{"compound": "bare RuAl(110)", "system": "surface Ru atom (bonded to 6 Al and 4 Ru, and to C and Al of the adsorbate; 0.1 Å above the adsorbate-free surface's top heavy atom) beside reacted AlMe2(OiPr) (split into C4H10AlO (on Al and Ru) and CH3 (on Ru)), coverage 1.00 per nm²", "method": "PBEsol ΔSCF on r²SCAN+rVV10 geometries", "remark": "its lab check passed, but had no case like this; its calibration, in a metal, may not carry over; other products may be lower", "Ru 3d5/2 binding energy (referenced to the Fermi level, calibrated to one measured line) [eV]": 278.87}
{"compound": "gaseous SiH3OO", "system": "name: silylperoxyl radical", "method": "PBE0-D3(BJ)//ωB97X-D3(BJ)", "remark": "the ion is at best metastable", "adiabatic ionization energy [eV]": 9.36}
{"compound": "the reaction CH3NC(CH3)NCH2* → CH3NC(CH3)NCH* + H* on Ru/Si-terminated CsCl-type RuSi(110)", "method": "RPBE//rev-vdW-DF2", "E_TS − E_IS, with the adsorbed reactant as initial state [eV]": 1.01, "transition-state energy relative to the gas-phase reactant [eV]": 0.01}
{"compound": "AlSb", "space_group": "F-43m", "system": "Te on Sb's site at the intrinsic stacking fault on (111), charge +1", "method": "r²SCAN (VASP)", "remark": "not checked against measurements; uncertain by about 0.005 eV from the potential step across the fault", "dopant segregation energy at the site closest to the fault plane, taken from the side of the polar fault with the lower dopant energy, negative values meaning segregation is favored [eV]": -0.011}
{"compound": "amorphous In-Ga oxide (In:Ga = 1:5)", "system": "In atom (bonded to 6 O; 3.97 Å from the defect) at an O vacancy holding one H (charge +1; as H on metal; the missing O was bonded to 3 Ga; nearest metals Ga at 1.9 Å, Ga at 2.1 Å, Ga at 2.3 Å, In at 3.0 Å and Ga at 3.4 Å)", "method": "r2SCAN meta-GGA", "remark": "not checked against measurements; a learned potential made the glass; without the cell's charged background, about 0.2 eV higher per unit of positive charge; with the core hole its sign may differ", "ΔE_B(In 1s, initial state) with respect to the pristine-film In average [eV]": -0.57, "In 1s binding energy shift in the initial-state approximation, relative to the same atom without the defect [eV]": 0.01}
{"compound": "amorphous indium gallium zinc oxide with an atomic ratio of In:Ga:Zn = 5:1:3", "system": "In atom (bonded to 5 O; to 6 O without the defect; 3.38 Å from the defect) at interstitial H (charge -1; as a hydroxyl; nearest metals Zn at 2.4 Å, Zn at 2.5 Å, In at 2.5 Å, In at 2.9 Å and In at 3.3 Å)", "method": "HSE06 on r²SCAN geometries", "remark": "such values missed their lab check, which had only other elements; a learned potential made the glass; it may ionize in a larger cell; metals trap two of the electrons, and in HSE06 such forms are almost never as stable as charge +1; includes a lasting rearrangement of the glass", "¹¹⁵In C_Q [MHz]": -308}
{"compound": "RuOF4 + Si2H6 → RuO(SiH3)F3 + SiH3F (silylation, gas phase)", "method": "ωB97X-D3(BJ)", "remark": "a species has a lower, rearranged form", "molar reaction entropy Δ_rS at T = 298 K and p = 1 bar [J/(mol K)]": 17.7, "ZPE contribution to the enthalpy of reaction [kJ mol⁻¹]": 1.9}
{"compound": "amorphous SiBCN (hydrogen content 8 at.%, cell composition Si28B24N54C8H10)", "system": "reaction Si-C + HF → Si-F + H-C of one molecule with one Si-C bond, site selected as typical, Si–C distance 1.9 Å, first shell of 3 N and 1 C for the attacked Si, 2 B and 2 Si for the leaving C, Si–C–neighbor angles 99°, 107°, 119°", "method": "r²SCAN+rVV10", "remark": "this method missed its lab check on reaction energies; the glass is a bond-switching model; other bonds change too; this glass's gap and easiest reactions may be those of defects; the molecule splits at another bond first", "overall reaction energy from the free gas molecule and guest-free glass to the product (negative if downhill) [eV]": -0.23}
{"compound": "bare C54 TiSi2(001) surface", "system": "reaction [C4H9O3P]H* + Hf(NMe2)4 → [C4H9O3P]Hf(NMe2)3* + HNMe2 (Hf(NMe2)4 = tetrakis(dimethylamido)hafnium) at a full inhibitor layer of butylphosphonic acid (bound by BuPO3H2 → PC4H10O3* + H*; 3.8 per nm²), less one molecule per cell,, cell footprint 1.57 nm², gas pressure set to 10 Pa", "method": "transition-state theory on rev-vdW-DF2//r²SCAN+rVV10", "remark": "not checked against measurements; a chelated product may be lower; from a constrained structure, not a true saddle; the slab has a lower form; the true top may be higher; with estimated vibrations", "log10 of the net rate per site in s⁻¹ at 150 °C, ignoring competing reactions": -4.4, "log10 of the net rate per site in s⁻¹ at 250 °C, ignoring competing reactions": -4.9, "log10 of the net rate per site in s⁻¹ at 350 °C, ignoring competing reactions": -5.2}
{"compound": "amorphous Si3N4 with 4.3 NH2 and 4.3 NH per 100 Å² of surface", "system": "reaction N-H* + Ru(cymene)(chd) → N-Ru(cymene)(chd·H)* (Ru(cymene)(chd) = (1,3-cyclohexadiene)(p-cymene)ruthenium), 1.16 nm² periodic slab model", "method": "rev-vdW-DF2//r²SCAN+rVV10", "remark": "r2SCAN+rVV10 missed its lab check on barriers; a lower path may exist; crowded by its periodic images; its edge-sharing tetrahedra may be unusually reactive; one patch of a glass that a learned potential made; the slab has a lower form", "energy barrier with respect to the adsorbed state [eV]": 1.58, "E_TS relative to the separated reactants [eV]": 0.69}
{"compound": "hydroxylated wurtzite ZnO(10-10), with 3.0 terminal OH, 3.0 bridging OH and 3.0 H2O per nm²", "system": "band of the torsion of OH bonded to Zn (4 modes per cell), 1.3 nm² cell", "method": "r²SCAN+rVV10", "remark": "such values missed their lab check in r2SCAN+rVV10", "ν̃_harm of the band's lowest-wavenumber component [cm⁻¹]": 450, "highest harmonic frequency in the band [cm⁻¹]": 465}
{"compound": "Mo-Mo contact between bcc (110) faces with interfacial O at 10.7 at/nm²", "system": "from bottom to top, no twist between close-packed directions", "method": "LAK + Landauer transport", "remark": "the same calculation in r2SCAN missed its lab check on sharp joins of pure metals; an idealized interface", "resistance–area product (RA) [fΩ m²]": 2.94, "electron reflection coefficient R (mean) [%]": 76.6, "conductance per area from the Landauer formula [×10¹⁵ S/m²]": 0.2607}
{"compound": "α-quartz SiO2(0001) with 9.7 geminal silanols per nm²", "system": "etch step (*O)SiF3 + HF(g) → *OH + SiF4(g) (HF breaking the last Si-O back bond; once the site has reacted with 1 HF), 1.44 nm² cell", "method": "r²SCAN+rVV10", "remark": "not checked against measurements", "adsorption energy of the reactant in the initial state, negative when bound [eV]": -0.56, "reaction energy at infinite separation of both reactants and products [eV]": -0.22, "final-state energy before desorption, relative to the separated reactants [eV]": -0.59, "ΔE_des of the gaseous product [eV]": 0.37}
{"compound": "gas-phase reaction Si(tBu)(OMe)3 → Si(OMe)3 + tBu", "method": "ωB97M(2)//PBE0-D3(BJ)", "bond-breaking enthalpy at 298 K [kJ mol⁻¹]": 371.0}
{"compound": "polar orthorhombic ZrO2 (space group 29) with cation-site Sr at 3.12% and compensating O vacancies on 1.56% of the O sublattice", "system": "(001) epitaxial film, -1% biaxial strain, alloy modeled by one Zr31SrO63 SQS", "method": "DFT-LDA", "remark": "not checked against measurements", "direction-averaged clamped-strain static permittivity": 24.1, "κ along the surface normal of the film (static, fixed strain)": 26.6, "one third of the trace of the optical dielectric tensor": 5.43, "static k value along the long a-axis at fixed strain": 20.6, "static relative permittivity ε_r along the b axis at constant strain": 25.0, "polar-axis (c) static dielectric constant, strain-clamped": 26.6}
{"compound": "bare Cu(111) surface", "system": "bis(cyclopentadienyl)cobalt adsorbed on a full inhibitor layer of aniline (bound by aniline → C6H6N* + ½ H2; 5.4 per nm²), less one molecule per cell,, 1.48 nm² periodic slab model", "method": "transition-state theory on r²SCAN+rVV10", "remark": "not checked against measurements; with estimated vibrations", "activation energy for molecular desorption from the Arrhenius equation at 250 °C [eV]": 0.64, "log10 of the pre-exponential for desorption of the adsorbed molecule without reaction, in s⁻¹, at 250 °C": 16.5, "log10 k_des (k_des in s⁻¹) for desorption of the intact molecule at 150 °C": 8.9, "log10 k_des (k_des in s⁻¹) for desorption of the intact molecule at 250 °C": 10.3, "log10 k_des (k_des in s⁻¹) for desorption of the intact molecule at 350 °C": 11.3}
{"compound": "amorphous In-Ga-O with In:Ga = 1:1", "system": "O atom (bonded to 4 In; 2.69 Å from the defect) at an O vacancy holding two H (charge 0; as two H on metals; the missing O was bonded to 2 In and 1 Ga; nearest metals Ga at 1.9 Å, In at 2.1 Å, In at 2.2 Å, Ga at 3.6 Å and In at 3.7 Å)", "method": "LAK on r²SCAN geometries", "remark": "such values missed their lab check; a learned potential made the glass", "oxygen-17 quadrupolar coupling C_Q [MHz]": 2.89}
{"compound": "a 2-atom W cluster on bare NiSi(010), in the setting Pnma, whose b is the shortest axis", "system": "lowest form found, including any reaction with the surface", "method": "r²SCAN+rVV10", "remark": "may include a change of the surface itself; it reacts with the surface, and a lower structure may well be missing; the thin slab distorts; the surface is metastable, as it has a lower form", "minimum intra-cluster W-W bond length [Å]": 2.86, "shortest distance to a surface Si atom [Å]": 2.36, "overall charge state of the cluster from Bader charge analysis [e]": 0.41, "total Hirshfeld spin moment of the cluster [μB]": 0.0, "cluster–support adhesion energy, E_adh (gas-phase cluster fixed in the adsorbed geometry as reference, positive for binding) [eV]": 12.22}
{"compound": "amorphous Ga-Zn oxide (Ga:Zn = 5:1)", "system": "Ga atom (with a share of the trapped electrons; neighbours O at 1.87, 1.90 and 1.92 Å; nearest metal Ga at 2.47 Å; 3.35 Å from the defect) at interstitial H (charge -1; as a hydroxyl; nearest metals Ga at 2.4 Å, Ga at 2.4 Å, Zn at 2.9 Å, Ga at 2.9 Å and Ga at 3.3 Å)", "method": "LAK on r²SCAN geometries", "remark": "such values missed their lab check; a learned potential made the glass; metals trap two of the electrons, and in HSE06 such forms are almost never as stable as charge +1", "⁷¹Ga quadrupole coupling constant (C_Q) [MHz]": 27.7, "EFG tensor asymmetry": 0.40}
{"compound": "cobalt", "space_group": "P63/mmc, #194", "system": "Mo substituting for Co at an ⟨a⟩-type edge dislocation on the prismatic plane, slip vector 1/3⟨11-20⟩, slip plane (1-100), dislocation line parallel to [0001], linear defect density 1 per 8.2 Å", "method": "r²SCAN on RPBE geometries", "remark": "this method missed its lab check in other metals; relaxed with another moment than this method's; this method wrongly puts fcc cobalt below hcp", "binding energy to the dislocation (positive = attractive) [eV]": 0.77}
{"compound": "reaction CoCp(CO)* → Co(Cp)* + CO* on Co/Si-terminated CoSi2(110)", "method": "r²SCAN+rVV10//rev-vdW-DF2", "remark": "the same calculation in rev-vdW-DF2 missed its lab check", "E_TS − E_IS, with the adsorbed reactant as initial state [eV]": 0.77}
{"compound": "nickel disilicide", "space_group": "Fm-3m, #225", "system": "random distribution of nickel vacancies, 9% of Ni sites, equivalent to 2.9 per 100 total lattice sites, no thermal vibrations, isotropic average", "method": "PBEsol + Kubo-Greenwood", "remark": "not checked against measurements", "residual (zero-temperature) resistivity [μΩ·cm]": 28.0, "ρ_res/c (c = defect concentration) [μΩ cm per % of sites]": 9.7}
{"compound": "amorphous phase of Al2SiO5", "system": "one He atom, diffusion bottleneck of a single cell, in an Al4Si2O6 ring, centered 1.73 Å from the closest atom of the guest-free glass, closest contact d(He–O) = 2.11 Å", "method": "transition-state theory on r²SCAN+rVV10", "remark": "not checked against measurements; a learned potential made the glass; uncertain by an order of magnitude or more; a real film may be far more permeable", "base-10 logarithm of the gas permeability of that cell in mol/(m·s·Pa) at 25 °C in the dilute limit": -30.0, "base-10 logarithm of the gas permeability of that cell in mol/(m·s·Pa) at 200 °C in the dilute limit": -23.8, "base-10 logarithm of the gas permeability of that cell in mol/(m·s·Pa) at 400 °C in the dilute limit": -20.7, "base-10 logarithm of the gas permeability of that cell in mol/(m·s·Pa) at 900 °C in the dilute limit": -17.5}
{"compound": "bare m-WO3(001) with adsorbed MoO2Cl2", "system": "adsorbed as the whole molecule, 0.92 per square nanometre", "method": "r²SCAN+rVV10", "net atoms-in-molecules (Bader) charge on the adsorbate [e]": 0.01, "adsorbate-induced shift of the vacuum level [eV]": -0.01}
{"compound": "an extra Mo atom in amorphous Ti42C17N41", "system": "relaxed from the largest voids, mean over sites", "method": "PBEsol on r²SCAN geometries", "remark": "the same calculation in r2SCAN missed its lab check; a learned potential made the glass; single hops understate the barrier to diffusion", "lowest barrier for a single hop [eV]": 1.18, "solution energy at the transition state of the lowest-barrier hop (bulk Mo reference) [eV]": 1.26}
{"compound": "the fourth intermediate in the aqueous cleavage of the Si-O bond of Si(NHSiH3)2(OH)-OSiH3 (a cluster model of silicon oxynitride) by HF with H3O⁺", "system": "3 further explicit waters, etchant at 1 mol/L, its parts already together, associative path; at this point: adduct", "method": "ωB97M-V/SMD//B3LYP-D4", "WBI of the Si–O bond to the leaving group": 0.42, "intrinsic atomic orbital (IAO) charge on the Si center [e]": 1.82, "IAO charge on the leaving O [e]": -0.83, "Wiberg bond order of the new Si–F bond": 0.50}
{"compound": "amorphous In-Ga-Zn oxide (In:Ga:Zn = 1:4:1)", "system": "Ga atom (bonded to 4 O at 1.85 to 1.95 Å), defect-free, quenched sample 2", "method": "r²SCAN with semicore states", "remark": "such values missed their lab check; a learned potential made the glass", "⁷¹Ga quadrupole coupling constant (C_Q) [MHz]": 21.5}
{"compound": "gaseous AlMe2(CH2tBu)", "system": "name: dimethyl(neopentyl)aluminium", "method": "ωB97M-V without VV10//ωB97X-D3(BJ)", "permanent electric dipole moment [D]": 0.10}
{"compound": "tetragonal BaTiO3", "space_group": "P4mm", "system": "Co on Ti's site", "method": "r²SCAN with HSE06 band edges", "remark": "the perfect host is probably unstable at 0 K; such peaks were too low in GaN; this method missed its lab check on levels", "luminescence band maximum for radiative capture of an electron by the defect with charge -1 [eV]": 0.76}
{"compound": "amorphous phase of Ta2O5", "system": "reaction Ta-O + H2O → Ta-OH + H-O of one molecule with one Ta-O bond, local geometry of one site selected for a low transition state: Ta–O 2.06 Å, Ta–O–Ta 139°, 5 O nearest neighbours at the attacked Ta, 2 Ta at the leaving O", "method": "r²SCAN+rVV10", "remark": "this method missed its lab check on reaction energies; a learned potential made the glass; other bonds change too; the search is unsure in glasses with a metal; the attacked bond doesn't fully break", "reaction free energy ΔG (T = 25 °C, p = 1 bar for each gas) [eV]": -0.05, "reaction free energy ΔG (T = 400 °C, p = 1 bar for each gas) [eV]": 0.59, "reaction free energy ΔG (T = 900 °C, p = 1 bar for each gas) [eV]": 1.39}
{"compound": "bare Ru(0001) surface", "system": "reaction [C7H5O]* + Hf(NMe2)4 → NMe2* + [C7H5O]Hf(NMe2)3* (Hf(NMe2)4 = tetrakis(dimethylamido)hafnium) at a full inhibitor layer of benzaldehyde (bound by benzaldehyde → C7H5O* + ½ H2; 2.5 per nm²), cell footprint 1.57 nm², gas pressure set to 10 Pa", "method": "transition-state theory on rev-vdW-DF2//r²SCAN+rVV10", "remark": "not checked against measurements; from a constrained structure, not a true saddle; with estimated vibrations", "log10 of the forward rate constant from the adsorbed state (s⁻¹) at 250 °C": -13.6}
{"compound": "an isolated pair of neutral Pd and Hf atoms", "system": "lowest electronic state found, relative to the separate atoms", "method": "scalar-relativistic MP2", "remark": "not checked against measurements", "pair potential V(r) at r = 0.4 Å [eV]": 7481.6, "pair potential V(r) at r = 0.45 Å [eV]": 5187.2, "pair potential V(r) at r = 0.5 Å [eV]": 3638.2, "pair potential V(r) at r = 0.6 Å [eV]": 1932.0, "pair potential V(r) at r = 0.7 Å [eV]": 1094.4, "pair potential V(r) at r = 0.8 Å [eV]": 632.3}